Simulation summary

In-Ga-Zn oxide (amorphous, 1:4:1 metal atomic ratio), Ga atom (neighbours O at 1.86, 1.86, 1.88 and 1.90 Å; nearest metal Ga at 2.90 Å; 3.8 Å from the defect) at an O vacancy (charge +1; the missing O was bonded to 2 Ga and 1 Zn; nearest metals Ga at 1.7 Å, Zn at 1.7 Å, Ga at 2.9 Å, Ga at 3.1 Å and Ga at 3.3 Å); r2SCAN meta-GGA (remark: not checked against measurements; a learned potential made the glass; this method's Ga and In couplings were 30 to 70% too small in two measured radicals; the isotropic part lacks core polarization; this form is never the stable one in HSE06); ⁶⁹Ga isotropic hyperfine coupling constant 59.3 MHz; ⁶⁹Ga principal hyperfine coupling (smallest in magnitude) 56.3 MHz; principal ⁶⁹Ga HFCC (middle in magnitude) 57.8 MHz; principal ⁶⁹Ga hyperfine coupling constant of largest magnitude 63.9 MHz
In-Ga-Zn oxide (amorphous, 3:2:1 metal atomic ratio), Ga atom (neighbours O at 1.90, 1.94, 1.96 and 1.97 Å; nearest metal In at 2.94 Å; 1.96 Å from the defect) at an O vacancy with one H 2.8 Å away (charge 0; as H on metal; the missing O was bonded to 1 In, 1 Ga and 2 Zn; the metals nearest to the vacant site are Ga at 2.0 Å, In at 2.0 Å, Zn at 2.2 Å, Zn at 2.5 Å and In at 3.6 Å); HSE06 on r²SCAN geometries (remark: not checked against measurements; a learned potential made the glass; it may ionize in a larger cell; this method's Ga and In couplings were 30 to 70% too small in two measured radicals; the isotropic part lacks core polarization; this form is never the stable one in HSE06); ⁶⁹Ga isotropic hyperfine coupling constant 758 MHz; ⁶⁹Ga principal hyperfine coupling (smallest in magnitude) 727 MHz; principal ⁶⁹Ga HFCC (middle in magnitude) 729 MHz; principal ⁶⁹Ga hyperfine coupling constant of largest magnitude 818 MHz
amorphous InGaZnO4 with a low mass density of 4.75 g cm⁻³, Ga atom (neighbours O at 1.78, 1.84, 1.86 and 1.97 Å; nearest metal Ga at 2.94 Å; 3.69 Å from the defect) at an O vacancy with one H 3.6 Å away (charge 0; as H on metal; the missing O was bonded to 1 In, 2 Ga and 1 Zn; the metals nearest to the vacant site are Ga at 1.8 Å, Zn at 2.7 Å, Ga at 3.0 Å, Ga at 3.4 Å and Ga at 3.7 Å); r2SCAN meta-GGA (remark: not checked against measurements; a learned potential made the glass; this method's Ga and In couplings were 30 to 70% too small in two measured radicals; the isotropic part lacks core polarization; this form is never the stable one in HSE06); ⁶⁹Ga isotropic hyperfine coupling constant 50.4 MHz; ⁶⁹Ga principal hyperfine coupling (smallest in magnitude) 47.0 MHz; principal ⁶⁹Ga HFCC (middle in magnitude) 47.1 MHz; principal ⁶⁹Ga hyperfine coupling constant of largest magnitude 56.9 MHz